DFT results

crystal  space group  case  functional  result
C7H4F2Se  P2_1/m, #11  at 0.5 gigapascals  HSE06+D3  maximum distance from Se to its first-shell neighbors 1.815 angstrom; volume change -5.759 %
Ru8Zr  I4/mmm, #139  -  PBEsol+DMFT  largest screened d-shell local moment in the paramagnetic phase 0.141 Bohr magnetons; maximum equal-time d-shell moment 1.589 Bohr magnetons; quasiparticle mass enhancement 1/Z 1.214
MnPd2Pt  P4/mmm, #123  -  LDA  minimum optical phonon frequency ω_min at the Γ point (imaginary modes negative) 135.3 cm⁻¹
monoclinic benzene (C6H6)  P2_1/c, #14  +1.5% isotropic strain within the (001) plane  r2SCAN+D3(BJ)  average electron effective mass 1.41 m0
K2NiF4-type O4SnSr2  I4/mmm, #139  -  HSE06+BSE  real part of the complex refractive index at 589 nm with excitonic effects 2.022
CoNbSi2Zr  I-4m2, #119  -  r²SCAN  transverse sound velocity vt of the polycrystalline aggregate 3.159 km s⁻¹; Debye temperature from elastic wave velocities 419.1 K
Mo4Ti  I4/m, #87  -  RPA@r2SCAN  heat of formation -0.10 eV atom⁻¹
MgCuAgI4  Aem2  -  HSE06  heat of formation -0.79 eV atom⁻¹